DFT results

According to HSE06+D3(BJ), SnPb3O8 (Immm) (remark: doubtful: it includes the strain energy of another functional's geometry) has an energy of mixing from PbO2 and SnO2 in the P42/mnm structure of 12.35 meV/atom.